Simulation summary

orthorhombic Cu2 O5 Sr3 [Immm, no. 71] by r2SCAN meta-GGA => mean spins with what they induce (Cu) 0.58 μB
BiRuO4 [Pc] by r2SCAN meta-GGA => mean spins with what they induce (Ru) 2.32 μB